Calculated properties

Q: What does r2SCAN+SOC give for Cu$_{6}$TiGeSe$_{8}$ in #119?
A: The DOS near E$_{F}$ (about ±0.4 eV) is 0.542 states/eV per atom.

Q: What does HSE06 hybrid DFT give for Hf$_{8}$CN$_{4}$ in #166?
A: The DOS near E$_{F}$ (about ±0.4 eV) is 0.359 states/eV per atom.

Q: What does r2SCAN+D3(BJ) give for a Sb substitutional on S (Sb$_\text{S}$) (site 3 of 5) in NbHf$_{4}$S$_{10}$ in #12 (sublattice concentration 1/30) (remark: doubtful: the cells may differ in a second way, such as a distortion that only some of them made, so their differences needn't come from the stated change)?
A: The DOS near E$_{F}$ (about ±0.4 eV) is 0.149 states/eV per atom.

Q: What does HSE06 hybrid DFT give for Mg$_{4}$Ca$_{3}$ in #176?
A: The DOS near E$_{F}$ (about ±0.4 eV) is 0.623 states/eV per atom.

Task: estimate the OFR2 result for Ge$_{4}$Si$_{5}$C$_{3}$ in #156.
Answer: DOS near E$_{F}$ (about ±0.4 eV) 0.162 states/eV per atom

Task: estimate the r2SCAN meta-GGA result for Sc$_{3}$As$_{2}$Te in #194.
Answer: DOS near E$_{F}$ (about ±0.4 eV) 0.299 states/eV per atom

Q: What does r2SCAN meta-GGA give for the neutral Ca vacancy (V$_\text{Ca}$) (8-fold site) in PtCa$_{2}$Ge$_{2}$ in #12 (30-atom host supercell)?
A: The DOS near E$_{F}$ (about ±0.4 eV) is 0.444 states/eV per atom.

Q: What does DFT-LDA give for a Pb substitutional on Ag (Pb$_\text{Ag}$) in Ag$_{4}$LaMg$_{8}$ in #139 (25% Pb substitution)?
A: The DOS near E$_{F}$ (about ±0.4 eV) is 0.439 states/eV per atom.

Q: What does N12 give for the neutral Pd vacancy (V$_\text{Pd}$) in InPdRhY in #216 (32-atom host supercell)?
A: The DOS near E$_{F}$ (about ±0.4 eV) is 0.622 states/eV per atom.

Task: estimate the optB88-vdW result for a Ni substitutional on Co (Ni$_\text{Co}$) (6-fold site) in Co$_{7}$Hf$_{4}$Ge$_{6}$ in #229 (14.3% Ni substitution).
Answer: DOS near E$_{F}$ (about ±0.4 eV) 0.582 states/eV per atom

Task: estimate the optPBE-vdW result for Zn substituting for Mn (site 1 of 2) in Mn2CoNi in I-4m2 (1 in 16) (remark: doubtful).
Answer: DOS near E$_{F}$ (about ±0.4 eV) 1.255 states/eV per atom, spin polarization near the Fermi level 6.65 %, M$_{tot}$ per cell 19.99 Bohr magnetons and largest local spin magnetic moment μ$_{spin}$ 2.163 Bohr magnetons

Q: What does HSE06 hybrid DFT give for Au$_{2}$Nb$_{3}$ in #139?
A: The DOS near E$_{F}$ (about ±0.4 eV) is 0.495 states/eV per atom.

Q: What does OFR2 give for neutral He at an interstitial site (He$_\text{i}$) in AlB2-type YbB$_{2}$ (54-atom host supercell)?
A: The DOS near E$_{F}$ (about ±0.4 eV) is 0.340 states/eV per atom.

Q: What does optPBE-vdW give for NbZrHf$_{2}$N$_{4}$ in #123?
A: The DOS near E$_{F}$ (about ±0.4 eV) is 0.395 states/eV per atom.

Task: estimate the DFT-LDA result for MoWSeTe$_{3}$ in #6.
Answer: DOS near E$_{F}$ (about ±0.4 eV) 0.322 states/eV per atom

Task: estimate the DFT (PBEsol) result for a Cd substitutional on Cu (Cd$_\text{Cu}$) in CuAgYLa in #99 (sublattice concentration 1/8).
Answer: DOS near E$_{F}$ (about ±0.4 eV) 0.878 states/eV per atom